Relaxed structures from a DFT study of a Ge vacancy near the interface of GeO2 on Ge(001)

They can include metastable forms and reference structures, such as a clean host or a free molecule. Learned potentials proposed many of the starting structures, and made any amorphous part.

A periodic cell (Ge247H12O126, charge -1, net moment 1 μB), relaxed in HSE06:
385
Lattice="11.3532 11.3532 0 -11.3532 11.3532 0 0.4811 -0.3806 28.5721" pbc="T T T"
O -3.209 13.405 0.001
O 8.172 13.373 0.014
H -7.042 9.302 0.065
H 4.403 9.289 0.124
O -6.322 16.21 0.178
O 4.965 16.245 0.182
O -5.538 11.926 0.582
O 5.825 11.897 0.578
O -2.766 8.229 0.817
O -2.756 19.601 0.835
O -8.167 14.213 0.883
O 3.165 14.175 0.858
H -0.218 5.485 1.023
H -0.164 16.776 1.055
Ge 2.079 7.406 1.35
Ge -1.579 9.466 1.333
Ge -4.134 12.718 1.344
Ge 7.214 12.703 1.344
Ge 2.018 18.773 1.322
Ge -1.567 20.827 1.369
Ge -1.161 4.397 1.541
Ge -7.499 9.166 1.502
Ge 3.899 9.165 1.547
Ge -9.363 13.028 1.46
Ge 1.973 13.003 1.471
Ge -7.035 15.392 1.574
Ge 4.253 15.39 1.558
Ge -1.154 15.726 1.567
Ge -3.893 7.114 1.673
Ge -3.87 18.475 1.698
Ge 0.216 8.377 2.676
Ge -8.297 11.183 2.721
Ge -2.74 11.181 2.673
Ge 3.063 11.174 2.738
Ge 8.62 11.191 2.701
Ge 0.196 19.729 2.717
Ge 0.198 2.787 2.758
Ge 0.17 14.089 2.787
Ge 5.908 14.137 2.843
Ge 2.887 16.975 2.809
Ge 3.035 5.649 2.861
Ge -5.625 8.35 2.865
Ge 5.775 8.36 2.921
Ge -5.409 14.143 2.888
Ge -2.613 5.596 3.048
Ge -2.594 16.949 3.073
Ge -1.264 1.301 4.088
Ge -1.277 12.593 4.114
Ge 1.576 4.209 4.222
Ge -9.829 9.891 4.164
Ge -4.173 9.852 4.175
Ge 1.546 9.853 4.167
Ge 7.211 9.86 4.237
Ge -6.852 12.603 4.177
Ge 4.491 12.613 4.18
Ge -4.102 4.168 4.326
Ge -1.13 7.039 4.284
Ge 1.475 15.546 4.271
Ge 4.379 18.262 4.285
Ge -1.125 18.382 4.342
Ge 4.541 6.905 4.42
Ge -4.039 15.501 4.39
Ge -2.638 2.703 5.612
Ge 3.003 8.412 5.615
Ge -2.68 8.451 5.575
Ge 0.122 11.225 5.6
Ge -11.213 11.315 5.586
Ge -8.286 14.109 5.554
Ge 3.001 14.076 5.55
Ge 2.934 19.764 5.596
Ge 0.216 5.589 5.706
Ge -5.506 11.229 5.674
Ge 5.86 11.268 5.688
Ge -2.577 14.033 5.674
Ge 5.798 16.899 5.716
Ge -2.647 19.805 5.655
Ge 0.07 16.861 5.833
Ge -5.311 16.924 5.926
Ge -1.244 4.148 7.04
Ge -4.091 7.021 7.01
Ge -6.97 9.803 7.021
Ge 4.429 9.819 7.04
Ge 10.097 9.919 7.024
Ge -4.072 12.642 7.046
Ge -9.755 12.723 6.972
Ge 1.559 12.668 6.969
Ge 1.631 7 7.093
Ge -1.292 9.835 7.051
Ge 7.289 12.685 7.071
Ge -6.886 15.462 7.095
Ge 4.37 15.467 7.07
Ge 1.552 18.349 7.072
Ge -1.521 15.568 7.322
Ge -3.734 18.363 7.393
Ge -2.688 5.587 8.415
Ge -5.524 8.406 8.446
Ge 0.146 8.403 8.449
Ge -8.385 11.259 8.394
Ge 2.977 11.257 8.404
Ge 0.127 14.073 8.399
Ge 0.085 19.775 8.429
Ge 0.191 2.745 8.45
Ge 3.047 5.564 8.493
Ge 5.892 8.423 8.468
Ge -2.679 11.245 8.5
Ge 8.673 11.27 8.506
Ge -5.454 14.06 8.495
Ge 5.83 14.083 8.463
Ge 2.966 16.919 8.483
Ge -1.636 18.342 9.521
Ge -3.862 15.623 9.578
Ge -4.108 4.19 9.836
Ge -9.801 9.836 9.814
Ge 1.591 9.822 9.828
Ge -6.955 12.646 9.837
Ge 4.354 12.689 9.84
Ge -1.234 1.341 9.881
Ge 1.595 4.151 9.892
Ge -6.932 6.981 9.867
Ge -1.28 6.979 9.861
Ge 4.488 6.988 9.886
Ge -4.12 9.819 9.889
Ge 7.194 9.9 9.926
Ge -1.216 12.65 9.887
Ge 1.502 15.489 9.855
Ge -0.075 16.945 11.07
Ge -2.665 2.806 11.244
Ge -8.38 8.43 11.231
Ge 3.027 8.428 11.248
Ge 8.621 8.409 11.246
Ge -2.69 14.142 11.172
Ge -5.401 16.85 11.177
Ge 0.185 -0.115 11.267
Ge 3.027 2.714 11.296
Ge 0.145 5.57 11.279
Ge -2.699 8.388 11.299
Ge -5.598 11.22 11.273
Ge 0.193 11.201 11.274
Ge 5.732 11.3 11.295
Ge 2.963 14.099 11.291
Ge 5.823 16.909 11.29
Ge -4.168 12.744 12.532
Ge 1.455 18.347 12.499
Ge 1.596 7.009 12.626
Ge 10.114 9.803 12.642
Ge 7.18 12.777 12.575
Ge 1.621 1.261 12.704
Ge -1.258 4.17 12.734
Ge 4.471 4.158 12.673
Ge -4.136 6.971 12.713
Ge 7.211 6.972 12.671
Ge -7.008 9.822 12.744
Ge -1.225 9.794 12.683
Ge 1.606 12.606 12.701
Ge -1.303 15.516 12.665
Ge 4.388 15.511 12.716
Ge 4.361 9.85 12.754
Ge -2.739 11.323 13.86
Ge 8.602 11.316 13.856
Ge 2.989 5.596 14.048
Ge 0.183 14.056 14.028
Ge 2.872 16.965 14
Ge 0.208 2.688 14.07
Ge -2.694 5.604 14.146
Ge -5.604 8.366 14.124
Ge 0.233 8.374 14.119
Ge 5.762 8.366 14.112
Ge -5.504 14.067 14.113
Ge 5.825 14.091 14.142
Ge -2.705 16.957 14.107
Ge 0.203 19.726 14.077
Ge -8.378 11.234 14.258
Ge 2.971 11.243 14.266
Ge -4.073 9.87 15.28
Ge 7.287 9.861 15.281
Ge -1.312 12.625 15.341
Ge 10.04 12.604 15.342
Ge 1.584 15.478 15.446
Ge 1.623 4.13 15.46
Ge -1.194 6.971 15.538
Ge -4.109 15.525 15.529
Ge -1.209 18.317 15.508
Ge -4.115 4.177 15.553
Ge 4.26 7.03 15.595
Ge -6.849 12.625 15.623
Ge 4.498 12.621 15.634
Ge 4.203 18.375 15.552
Ge 1.536 9.781 15.711
Ge 1.529 21.117 15.683
Ge 9.145 8.943 16.531
Ge -2.208 8.959 16.532
Ge -0.484 10.789 16.698
Ge 10.869 10.768 16.689
Ge -2.424 2.886 16.768
Ge -2.423 14.254 16.763
Ge -0.032 16.631 16.847
Ge 5.587 16.816 16.831
Ge 3.321 3.044 16.896
Ge -0.015 5.271 16.86
Ge 5.629 5.46 16.854
Ge -5.345 11.14 16.876
Ge 6.01 11.13 16.878
Ge 3.297 14.395 16.881
Ge 2.927 19.746 17.249
O -1.249 4.081 17.279
Ge 2.932 8.397 17.262
O -1.273 15.462 17.303
O 4.484 4.254 17.489
O 4.463 15.6 17.478
H -4.45 11.982 17.785
H 6.908 11.974 17.784
O -5.035 6.446 18.121
O -2.941 8.803 18.147
O 8.418 8.786 18.149
H 0.58 5.635 18.202
O 6.391 6.398 18.16
H 0.583 17.016 18.173
O -0.539 11.486 18.341
O 10.834 11.484 18.325
O -2.895 13.518 18.308
O 8.456 13.521 18.32
O 2.538 2.465 18.375
Ge -6.667 9.723 18.359
Ge 4.696 9.712 18.37
O 2.505 13.819 18.356
O 2.079 7.432 18.56
O 2.093 18.776 18.556
O -0.683 7.478 19.34
O -7.401 11.061 19.254
O 3.967 11.056 19.259
O -0.67 18.829 19.339
Ge -2.168 8.377 19.642
O -5.844 8.74 19.591
O 5.516 8.712 19.59
O -4.601 15.244 19.561
O 6.762 15.283 19.555
Ge -2.152 19.732 19.644
Ge -5.018 7.211 19.693
Ge 6.365 7.197 19.713
O 1.089 9.709 19.698
O 1.107 21.057 19.672
Ge 0.95 7.976 19.791
Ge -3.099 14.361 19.81
Ge 8.251 14.378 19.815
Ge 0.964 19.326 19.785
Ge -0.288 10.767 19.898
Ge 11.09 10.766 19.881
Ge 2.625 2.946 20.045
Ge 2.605 14.293 20.028
O -1.703 3.985 20.181
O -1.714 15.336 20.188
O 3.857 15.478 20.25
O 3.864 4.143 20.276
O -3.414 7.435 20.392
O 7.96 7.453 20.42
O 1.124 15.087 20.45
O 1.132 3.727 20.457
O -1.657 9.828 20.481
O 9.717 9.836 20.468
Ge -5.836 15.749 20.706
Ge 5.502 15.764 20.685
O -5.752 6.137 20.873
O 5.646 6.121 20.904
Ge -7.364 11.565 20.906
Ge 3.979 11.571 20.908
O 0.186 0.676 20.955
O 0.15 12.037 20.969
O 2.87 12.9 21.035
O -8.453 12.909 21.053
O -3.311 13.249 21.134
O 8.021 13.276 21.144
Ge -0.378 3.86 21.303
O -5.743 12.047 21.33
O 5.591 12.072 21.337
Ge -0.383 15.224 21.302
O 1.236 7.538 21.456
O 1.245 18.907 21.456
O -7.818 10.223 21.908
O 3.531 10.227 21.91
O -0.425 5.366 22.131
Ge -4.765 13.257 22.1
Ge 6.563 13.287 22.105
O -0.428 16.744 22.105
O -5.454 14.864 22.164
O 5.878 14.896 22.154
Ge -0.06 1.056 22.636
O -0.655 2.686 22.552
O -5.657 8.391 22.599
O 5.695 8.398 22.59
O -0.642 14.066 22.57
Ge -0.086 12.422 22.651
Ge 0.437 6.705 22.779
Ge 0.441 18.069 22.773
Ge -6.904 9.491 23.191
Ge 4.448 9.493 23.19
O -1.24 11.31 23.274
O 10.164 11.274 23.266
O 3.401 2.921 23.627
O -0.9 7.523 23.605
O 3.413 14.207 23.645
O -0.892 18.885 23.609
O 1.354 1.002 23.654
O -3.641 6.412 23.722
O 1.319 12.341 23.68
O -4.352 12.872 23.73
O 6.963 12.91 23.74
O -3.637 17.764 23.699
Ge -5.227 7.165 23.795
Ge 6.13 7.163 23.775
O 1.727 6.269 23.877
O 1.731 17.62 23.865
H 3.933 3.603 24.045
O 4.684 6.141 23.972
H 3.921 14.922 24.038
O 4.682 17.496 23.988
O -8.092 8.625 24.127
O 3.261 8.622 24.122
O -6.274 10.811 24.141
O 5.067 10.813 24.145
Ge 2.12 2.258 24.593
Ge -2.107 6.715 24.614
Ge 3.202 6.936 24.559
O -3.39 10.369 24.639
O 7.953 10.405 24.598
Ge 6.581 11.479 24.649
Ge 2.113 13.584 24.613
Ge -2.104 18.058 24.597
Ge 3.196 18.291 24.564
Ge -4.754 11.456 24.653
O 0.952 3.509 24.899
Ge -1.78 11.046 24.918
Ge 9.558 11.085 24.897
O 0.993 14.877 24.923
O -1.303 5.258 25.15
O -1.301 16.589 25.104
O -5.302 8.223 25.192
O 6.058 8.212 25.18
O -0.848 9.751 25.598
O 10.432 9.804 25.669
H 9.544 12.379 25.686
H -1.782 12.305 25.763
Ge -0.112 4.306 26.007
O -2.615 7.629 26.027
O -8.518 12.892 26.009
O 2.81 12.857 26.035
Ge -0.118 15.659 25.997
O -2.613 18.958 26.017
O 3.096 6.694 26.285
O -4.911 12.022 26.296
O 6.43 12.025 26.299
O 3.076 18.045 26.288
Ge -4.248 8.009 26.549
Ge 7.111 7.999 26.536
O 1.709 10.199 26.498
O -9.671 10.262 26.477
O -0.987 3.025 26.824
O -0.979 14.373 26.82
Ge 0.204 9.436 26.927
O 0.506 19.125 26.93
Ge 0.196 20.831 26.938
O 0.513 7.73 26.998
Ge -8.675 11.542 27.084
Ge 2.677 11.5 27.103
O 0.889 5.095 27.21
O 0.835 16.486 27.212
O -4.932 6.6 27.297
O 6.418 6.612 27.315
Ge 1.741 17.985 27.448
Ge 1.782 6.601 27.465
O -4.451 9.454 27.506
O 6.925 9.454 27.478
O -7.14 10.794 27.456
O 4.219 10.763 27.469
Ge -5.402 10.943 27.565
Ge 5.955 10.927 27.559
O -3.293 4.291 27.711
O -3.227 15.709 27.704
Ge -2.002 3.224 28.248
Ge -1.984 14.591 28.25
O -0.524 9.91 28.444
Ge -4.417 5.408 28.472
O 1.811 11.997 28.53
O -9.53 12.062 28.508
Ge -4.384 16.781 28.481
O -0.46 21.267 28.498

A periodic cell (Ge247H12O126, charge -2), relaxed in HSE06:
385
Lattice="11.3532 11.3532 0 -11.3532 11.3532 0 0.4811 -0.3806 28.5721" pbc="T T T"
O -3.221 13.404 0.002
O 8.176 13.355 0.024
H -7.055 9.304 0.07
H 4.391 9.292 0.122
O -6.327 16.196 0.177
O 4.977 16.228 0.169
O -5.542 11.916 0.58
O 5.82 11.896 0.58
O -2.767 8.237 0.814
O -2.764 19.589 0.839
O -8.172 14.196 0.883
O 3.165 14.174 0.859
H -0.208 5.455 1.024
H -0.186 16.785 1.058
Ge 2.064 7.411 1.342
Ge -1.582 9.475 1.34
Ge -4.144 12.717 1.349
Ge 2.013 18.771 1.336
Ge 7.217 12.685 1.356
Ge -1.573 20.811 1.382
Ge -1.164 4.382 1.548
Ge -7.505 9.165 1.51
Ge 3.895 9.164 1.548
Ge -9.369 13.017 1.47
Ge 1.972 13.004 1.477
Ge -7.047 15.384 1.575
Ge 4.263 15.384 1.553
Ge -1.161 15.726 1.581
Ge -3.893 7.118 1.67
Ge -3.876 18.465 1.713
Ge 0.208 8.383 2.678
Ge -8.305 11.175 2.734
Ge -2.734 11.2 2.684
Ge 3.061 11.173 2.743
Ge 8.601 11.154 2.727
Ge 0.184 19.712 2.737
Ge 0.179 2.762 2.764
Ge 2.997 5.639 2.838
Ge 0.175 14.095 2.797
Ge 5.913 14.129 2.845
Ge 2.907 16.972 2.805
Ge 5.761 8.348 2.93
Ge -5.619 8.356 2.864
Ge -5.417 14.14 2.893
Ge -2.615 5.596 3.045
Ge -2.604 16.94 3.093
Ge -1.29 12.629 4.144
Ge 10.077 12.623 4.099
Ge 1.552 4.196 4.213
Ge -9.834 9.878 4.174
Ge -4.171 9.862 4.176
Ge 1.532 9.862 4.171
Ge -6.862 12.601 4.182
Ge 4.504 12.599 4.184
Ge -4.098 4.162 4.328
Ge -1.135 7.04 4.284
Ge 7.218 9.8 4.284
Ge 1.504 15.547 4.267
Ge 4.393 18.264 4.283
Ge 4.486 6.89 4.393
Ge -4.064 15.503 4.406
Ge -1.131 18.361 4.373
Ge -8.326 14.088 5.548
Ge 3.021 14.07 5.548
Ge -2.641 2.689 5.615
Ge 2.983 8.412 5.61
Ge -2.679 8.459 5.577
Ge 0.118 11.244 5.605
Ge -11.245 11.269 5.604
Ge 2.955 19.765 5.598
Ge 0.205 5.585 5.705
Ge -5.493 11.247 5.679
Ge 5.861 11.243 5.697
Ge -2.566 14.096 5.727
Ge 5.807 16.898 5.718
Ge -2.687 19.694 5.749
Ge 0.114 16.852 5.832
Ge -5.395 16.92 5.894
Ge -1.25 4.139 7.041
Ge -4.087 7.025 7.011
Ge -6.957 9.816 7.02
Ge 4.418 9.804 7.046
Ge -9.782 12.695 6.969
Ge 1.578 12.67 6.972
Ge 1.615 7 7.094
Ge -1.297 9.85 7.053
Ge -4.077 12.676 7.057
Ge 7.292 12.664 7.077
Ge -6.934 15.441 7.074
Ge 4.384 15.463 7.073
Ge 1.579 18.359 7.073
Ge -1.267 21.207 7.052
Ge -1.45 15.639 7.375
Ge -3.848 18.19 7.478
Ge -2.688 5.585 8.417
Ge -5.515 8.416 8.448
Ge 0.137 8.412 8.448
Ge -8.381 11.264 8.395
Ge 2.981 11.252 8.403
Ge 0.165 14.086 8.394
Ge 0.182 2.733 8.453
Ge 3.03 5.561 8.492
Ge 5.864 8.395 8.467
Ge 8.674 11.241 8.51
Ge -2.681 11.269 8.499
Ge -5.492 14.074 8.5
Ge 5.84 14.073 8.465
Ge 2.983 16.919 8.485
Ge 0.128 19.763 8.47
Ge -3.951 15.754 9.45
Ge -1.531 18.235 9.477
Ge -4.102 4.184 9.839
Ge -9.772 9.842 9.816
Ge 1.573 9.841 9.83
Ge -6.968 12.653 9.833
Ge 4.374 12.668 9.844
Ge -1.236 1.322 9.883
Ge 1.582 4.146 9.891
Ge -6.918 6.985 9.869
Ge -1.285 6.985 9.863
Ge 4.448 6.998 9.903
Ge -4.117 9.836 9.889
Ge 7.214 9.844 9.919
Ge -1.225 12.698 9.872
Ge 1.537 15.486 9.874
Ge -2.716 14.256 11.079
Ge -0.003 16.974 11.1
Ge -2.661 2.795 11.245
Ge -8.352 8.443 11.24
Ge -5.437 16.85 11.175
Ge -2.671 19.692 11.193
Ge 0.192 -0.127 11.268
Ge 3.017 2.715 11.3
Ge -5.519 5.557 11.293
Ge 0.137 5.57 11.28
Ge -2.699 8.401 11.299
Ge 2.997 8.441 11.255
Ge -5.589 11.247 11.27
Ge 0.175 11.233 11.265
Ge 5.758 11.267 11.283
Ge 2.994 14.091 11.292
Ge -4.149 12.808 12.482
Ge 1.51 18.349 12.527
Ge 1.578 7.014 12.631
Ge 7.22 6.968 12.64
Ge 10.113 9.777 12.623
Ge 7.188 12.759 12.571
Ge -1.292 15.539 12.635
Ge 1.616 1.26 12.706
Ge -1.261 4.168 12.736
Ge 4.452 4.169 12.676
Ge -4.13 6.978 12.716
Ge -6.987 9.84 12.745
Ge -1.229 9.815 12.679
Ge 4.362 9.847 12.749
Ge 1.612 12.614 12.695
Ge 4.408 15.508 12.723
Ge 8.618 11.301 13.846
Ge -2.74 11.368 13.831
Ge 0.182 14.07 14.009
Ge 2.909 16.972 14.019
Ge 0.208 2.689 14.074
Ge -2.694 5.607 14.149
Ge 2.975 5.602 14.052
Ge -5.59 8.382 14.127
Ge 0.219 8.383 14.119
Ge 5.775 8.36 14.094
Ge -5.502 14.08 14.098
Ge 5.839 14.082 14.138
Ge -2.701 16.961 14.089
Ge 0.218 19.729 14.072
Ge -8.373 11.239 14.258
Ge 2.975 11.246 14.257
Ge -4.062 9.904 15.262
Ge 7.291 9.858 15.272
Ge -1.303 12.638 15.33
Ge 10.043 12.6 15.341
Ge 1.589 15.484 15.438
Ge 1.616 4.136 15.468
Ge -1.202 6.979 15.545
Ge -4.102 15.532 15.517
Ge -1.205 18.32 15.493
Ge -4.11 4.172 15.553
Ge 4.266 7.034 15.584
Ge -6.843 12.635 15.613
Ge 4.5 12.624 15.631
Ge 4.231 18.384 15.567
Ge 1.539 9.786 15.702
Ge 1.534 21.119 15.682
Ge 9.151 8.943 16.524
Ge -2.208 8.98 16.523
Ge -0.476 10.8 16.687
Ge 10.874 10.768 16.689
Ge -2.42 2.882 16.767
Ge 5.633 5.463 16.845
Ge -2.416 14.264 16.756
Ge -0.029 16.638 16.836
Ge 5.601 16.816 16.838
Ge 3.326 3.051 16.891
Ge -0.022 5.275 16.867
Ge 6.015 11.13 16.868
Ge -5.342 11.151 16.872
Ge 3.299 14.401 16.878
Ge 2.931 19.75 17.25
O -1.254 4.083 17.289
Ge 2.936 8.401 17.252
O -1.267 15.469 17.306
O 4.487 4.261 17.489
O 4.461 15.61 17.479
H -4.453 11.99 17.789
H 6.91 11.971 17.779
O -5 6.422 18.138
O -2.948 8.829 18.139
O 8.424 8.783 18.145
H 0.569 5.639 18.211
O 6.397 6.398 18.155
H 0.589 17.03 18.159
O -0.524 11.502 18.332
O 10.838 11.485 18.328
O -2.888 13.524 18.304
O 8.461 13.513 18.321
O 2.549 2.464 18.372
Ge -6.662 9.725 18.352
Ge 4.699 9.714 18.361
O 2.513 13.825 18.36
O 2.079 7.439 18.554
O 2.103 18.782 18.567
O -0.686 7.5 19.326
O -7.392 11.061 19.254
O 3.972 11.058 19.257
O -0.664 18.83 19.346
Ge -2.169 8.402 19.63
O -5.845 8.733 19.584
O 5.518 8.714 19.585
O -4.601 15.244 19.558
O 6.758 15.263 19.556
Ge -2.148 19.732 19.641
Ge -5.007 7.212 19.695
Ge 6.369 7.2 19.705
O 1.096 9.719 19.7
O 1.111 21.06 19.686
Ge 0.95 7.987 19.781
Ge -3.097 14.363 19.805
Ge 8.252 14.368 19.814
Ge 0.97 19.329 19.791
Ge -0.278 10.782 19.888
Ge 11.091 10.768 19.883
Ge 2.628 2.946 20.041
Ge 2.612 14.3 20.029
O -1.707 3.981 20.186
O -1.714 15.34 20.19
O 3.862 4.147 20.28
O 3.858 15.49 20.26
O -3.406 7.459 20.394
O 7.962 7.455 20.417
O 1.132 3.72 20.457
O 9.717 9.837 20.468
O -1.653 9.851 20.47
O 1.129 15.089 20.457
Ge -5.835 15.753 20.701
Ge 5.508 15.763 20.688
O -5.728 6.135 20.882
O 5.648 6.125 20.897
Ge -7.361 11.565 20.905
Ge 3.984 11.571 20.905
O 0.184 0.677 20.96
O 0.16 12.048 20.965
O 2.884 12.907 21.037
O -8.448 12.911 21.053
O -3.311 13.252 21.131
O 8.027 13.27 21.148
Ge -0.378 3.855 21.303
O -5.741 12.045 21.336
O 5.597 12.065 21.342
Ge -0.381 15.226 21.302
O 1.228 7.541 21.446
O 1.247 18.909 21.463
O -7.819 10.224 21.909
O 3.533 10.229 21.909
O -0.426 5.365 22.126
Ge -4.765 13.262 22.098
Ge 6.568 13.284 22.107
O -0.428 16.745 22.109
O -5.455 14.868 22.159
O 5.881 14.891 22.156
Ge -0.058 1.055 22.642
O -0.653 2.686 22.557
O -5.66 8.391 22.597
O 5.697 8.4 22.595
Ge -0.081 12.426 22.647
O -0.643 14.068 22.57
Ge 0.436 6.706 22.771
Ge 0.441 18.069 22.778
Ge -6.906 9.491 23.192
Ge 4.447 9.495 23.19
O -1.232 11.31 23.267
O 10.17 11.271 23.274
O 3.404 2.918 23.64
O -0.9 7.519 23.603
O 3.41 14.22 23.65
O -0.893 18.883 23.614
O 1.357 1.004 23.658
O -3.642 6.41 23.717
O 1.325 12.346 23.677
O -4.358 12.879 23.731
O 6.964 12.908 23.744
O -3.637 17.764 23.702
Ge -5.229 7.164 23.792
Ge 6.13 7.164 23.78
O 1.729 6.269 23.862
O 1.73 17.62 23.869
O 4.683 6.142 23.97
H 3.917 14.934 24.046
O 4.68 17.496 23.987
H 3.93 3.607 24.055
O -8.094 8.624 24.129
O 3.26 8.622 24.12
O -6.277 10.812 24.14
O 5.067 10.813 24.148
Ge 2.118 2.259 24.602
Ge -2.108 6.711 24.61
Ge 3.199 6.935 24.556
O -3.392 10.375 24.623
O 7.953 10.403 24.595
Ge 2.112 13.589 24.616
Ge -2.105 18.056 24.604
Ge 3.194 18.291 24.57
Ge -4.758 11.46 24.651
Ge 6.582 11.477 24.652
O 0.954 3.513 24.906
Ge -1.784 11.056 24.909
Ge 9.557 11.081 24.904
O 0.982 14.873 24.926
O -1.312 5.248 25.142
O -1.303 16.586 25.108
O -5.301 8.221 25.189
O 6.057 8.207 25.188
O -0.858 9.764 25.6
O 10.423 9.799 25.681
H -1.792 12.32 25.745
H 9.54 12.376 25.69
Ge -0.121 4.302 26.01
O -2.614 7.629 26.02
O -8.526 12.892 26.02
O 2.811 12.862 26.036
Ge -0.122 15.657 26.006
O -2.617 18.953 26.023
O 3.087 6.685 26.278
O -4.91 12.017 26.297
O 6.434 12.021 26.302
O 3.077 18.044 26.292
Ge -4.247 8.003 26.546
Ge 7.108 7.992 26.547
O 1.703 10.211 26.492
O -9.682 10.264 26.475
O -0.989 3.016 26.825
O -0.983 14.372 26.829
Ge 0.2 9.443 26.924
O 0.509 19.121 26.925
Ge 0.191 20.825 26.948
O 0.509 7.737 26.965
Ge -8.679 11.536 27.089
Ge 2.676 11.504 27.105
O 0.87 5.104 27.21
O 0.838 16.483 27.214
O -4.926 6.587 27.286
O 6.415 6.607 27.326
O -7.142 10.784 27.442
Ge 1.77 6.609 27.46
O -4.452 9.447 27.5
O 6.926 9.453 27.48
O 4.218 10.762 27.458
Ge 1.743 17.983 27.458
Ge -5.404 10.936 27.564
Ge 5.954 10.924 27.562
O -3.285 4.282 27.711
O -3.229 15.709 27.708
Ge -2.002 3.209 28.255
Ge -1.989 14.589 28.262
O -0.519 9.91 28.445
Ge -4.41 5.401 28.47
O -9.533 12.046 28.516
O 1.813 11.998 28.533
Ge -4.388 16.772 28.494
O -0.463 21.252 28.51
